Calculated properties

Formula & Space group & Theory & Volume-normalised absorption cross-section of a small spherical particle in water over 400–700 nm [μm²/μm³] & Volume-normalised absorption cross-section of a small spherical particle in water over 700–1350 nm [μm²/μm³] \\
\hline
Sc-Zr-Cu-Ga compound ScZrCuGa & #216 & DFT-r2SCAN & 17 & 5.5 \\